Computed values

Q: What does r2SCAN+rVV10 give for one CH4 molecule in hydrogenated amorphous silicon carbonitride (SiCN:H) with 39% H (modelled as Si36N22C28H54) (at one cell's lowest site, centred 2.81 Å from the nearest atom of the undisturbed glass, closest contact H to H 2.33 Å, at rest) (remark: the glass is a bond-switching model)?
A: The 7th highest harmonic frequency of the guest (host atoms fixed) is 1310 cm⁻¹, the 8th highest harmonic frequency of the guest (host atoms fixed) is 1310 cm⁻¹, the 9th highest harmonic frequency of the guest (host atoms fixed) is 1300 cm⁻¹, the 10th highest harmonic frequency of the guest (host atoms fixed) is 160 cm⁻¹, the 11th highest harmonic frequency of the guest (host atoms fixed) is 130 cm⁻¹ and the 12th highest harmonic frequency of the guest (host atoms fixed) is 110 cm⁻¹.

Task: estimate the r2SCAN+rVV10 result for one NH3 molecule in porous organosilicate glass (SiCOH) with two methyl groups to three Si (modelled as Si27C18O45H54) (at one cell's bottleneck, centred 2.45 Å from the nearest atom of the undisturbed glass, closest contact H to H 2.29 Å, at the transition state) (remark: the glass is a bond-switching model; the top is approximate, as no saddle converged).
Answer: largest harmonic wavenumber of the guest species with the host immobilized 3570 cm⁻¹, 2nd highest harmonic frequency of the guest (host atoms fixed) 3550 cm⁻¹, 3rd highest harmonic frequency of the guest (host atoms fixed) 3440 cm⁻¹, 4th highest harmonic frequency of the guest (host atoms fixed) 1650 cm⁻¹, 5th highest harmonic frequency of the guest (host atoms fixed) 1650 cm⁻¹ and 6th highest harmonic frequency of the guest (host atoms fixed) 1060 cm⁻¹

Q: What does r2SCAN+rVV10 give for one HF molecule in hydrogenated amorphous silicon, with 10% H (modelled as H12Si108) (at one cell's lowest site, centred 2.31 Å from the nearest atom of the undisturbed glass, closest contact H to H 1.51 Å, at rest) (remark: a learned potential made the glass; for the intact gas, which may also react with the glass)?
A: The largest harmonic wavenumber of the guest species with the host immobilized is 3550 cm⁻¹, the 2nd highest harmonic frequency of the guest (host atoms fixed) is 440 cm⁻¹, the 3rd highest harmonic frequency of the guest (host atoms fixed) is 390 cm⁻¹, the 4th highest harmonic frequency of the guest (host atoms fixed) is 170 cm⁻¹, the 5th highest harmonic frequency of the guest (host atoms fixed) is 80 cm⁻¹ and the 6th highest harmonic frequency of the guest (host atoms fixed) is 70 cm⁻¹.

Q: What does r2SCAN+rVV10 give for one NO molecule in hydrogenated amorphous carbon (a-C:H) with 36% H (modelled as C96H54) (at one cell's lowest site, centred 1.66 Å from the nearest atom of the undisturbed glass, closest contact O to H 1.96 Å, at rest) (remark: the glass is a bond-switching model; the search can miss sites where the gas takes an electron or reacts)?
A: The largest harmonic wavenumber of the guest species with the host immobilized is 1720 cm⁻¹, the 2nd highest harmonic frequency of the guest (host atoms fixed) is 340 cm⁻¹, the 3rd highest harmonic frequency of the guest (host atoms fixed) is 230 cm⁻¹, the 4th highest harmonic frequency of the guest (host atoms fixed) is 180 cm⁻¹, the 5th highest harmonic frequency of the guest (host atoms fixed) is 140 cm⁻¹ and the 6th highest harmonic frequency of the guest (host atoms fixed) is 100 cm⁻¹.

Task: estimate the r2SCAN+rVV10 result for one CO molecule in densified a-SiO2 (guest at the saddle point in one glass model's migration bottleneck, inside a ring with 8 Si and 8 O members, centred 1.67 Å from the nearest atom before gas insertion, tightest contact C to O 2.42 Å) (remark: the glass is a bond-switching model).
Answer: largest harmonic wavenumber of the guest species with the host immobilized 2120 cm⁻¹, 2nd highest harmonic frequency of the guest (host atoms fixed) 340 cm⁻¹, 3rd highest harmonic frequency of the guest (host atoms fixed) 330 cm⁻¹, 4th highest harmonic frequency of the guest (host atoms fixed) 230 cm⁻¹ and 5th highest harmonic frequency of the guest (host atoms fixed) 200 cm⁻¹

Task: estimate the r2SCAN+rVV10 result for one HF molecule in phosphosilicate glass with one P to eight Si (modelled as Si32P4O74) (at one cell's bottleneck, in a ring of 7 Si and 7 O atoms, centred 2.52 Å from the nearest atom of the undisturbed glass, closest contact H to O 1.80 Å, at the transition state) (remark: the glass is a bond-switching model).
Answer: largest harmonic wavenumber of the guest species with the host immobilized 3700 cm⁻¹, 2nd highest harmonic frequency of the guest (host atoms fixed) 640 cm⁻¹, 3rd highest harmonic frequency of the guest (host atoms fixed) 590 cm⁻¹, 4th highest harmonic frequency of the guest (host atoms fixed) 210 cm⁻¹ and 5th highest harmonic frequency of the guest (host atoms fixed) 180 cm⁻¹

Q: What does r2SCAN+rVV10 give for one Cl2 molecule in organosilicate glass (SiCOH) with CH3/Si = 1/3 (Si30C10O55H30 model) (guest at the saddle point in one glass model's migration bottleneck, inside a ring with 9 Si and 9 O members, centred 2.11 Å from the nearest atom before gas insertion, tightest contact Cl to O 2.58 Å) (remark: the glass is a bond-switching model; a lower path may be missing)?
A: The largest harmonic wavenumber of the guest species with the host immobilized is 550 cm⁻¹, the 2nd highest harmonic frequency of the guest (host atoms fixed) is 210 cm⁻¹, the 3rd highest harmonic frequency of the guest (host atoms fixed) is 180 cm⁻¹, the 4th highest harmonic frequency of the guest (host atoms fixed) is 120 cm⁻¹ and the 5th highest harmonic frequency of the guest (host atoms fixed) is 100 cm⁻¹.

Q: What does r2SCAN+rVV10 give for one Kr atom in a-SiN:H ([H] = 20 at.%, cell composition Si44N62H26) (saddle point at one simulation cell's bottleneck, Si9N9 ring, centered 1.71 Å from the closest atom of the pristine glass, closest contact Kr···H = 2.30 Å) (remark: the glass is a bond-switching model)?
A: The largest harmonic wavenumber of the guest species with the host immobilized is 190 cm⁻¹ and the 2nd highest harmonic frequency of the guest (host atoms fixed) is 140 cm⁻¹.